## tetragonal CrPt (space group P4/mmm, No. 123)
PBEsol results
largest atomic moment: 2.20 μB
magnetisation: 0.00 T
size of the spin polarisation at Fermi level: 0.00 %
lead of parallel spins over the best other order: -221 meV per magnetic atom
measured: CrPt (CuAuI type, P4/mmm): ordered moment = 2.24 μB (for Cr, 300 K, atomically ordered)

## beta-ReO₂
HSE06 results
calculated least direct gap: 1.49 eV

## hexagonal Nb₃Mn₃ZnSi₂ (space group P6̄2c, No. 190)
r2SCAN results
largest atomic moment: 3.22 μB
magnetisation: 0.72 T
size of the spin polarisation at Fermi level: 16 %
lead of parallel spins over the best other order: 64 meV per magnetic atom

## monoclinic La₂Cu(SeO₃)₄ (space group P2₁/c, No. 14)
r²SCAN+U results
bulk modulus: 52 GPa

## orthorhombic CoAl(B₃O₇)(OH) (space group Pna2₁, No. 33)
HSE06 results
calculated least direct gap: 3.70 eV

## orthorhombic MgSb₂O₆ (space group Pbcn, No. 60)
r²SCAN+rVV10 results
density: 6.13 g/cm³
cohesive energy: 4.73 eV/atom
measured: MgSb2O6 (bystromite, P42/mnm): density = 5.7 g/cm³ (natural mineral)

## monoclinic ordered Sr₀.₆Ca₀.₄O (space group C2/m, No. 12)
r2SCAN results
density: 4.44 g/cm³
energy above competing phases: 28 meV/atom
cohesive energy: 5.42 eV/atom

## Ag2AlO(BO3) (space group P21)
r2SCAN results
formation energy: -1.84 eV per atom